| compound | space group | method | remark | ΔE_mix vs. I41/a BiVO4 and I41/a BiSbO4 [meV per atom] |
|---|---|---|---|---|
| Bi2VSbO8 | I-4, tetragonal | DFT (PBEsol) | doubtful: the cell and its end members may not have kept one structure | 15.2 |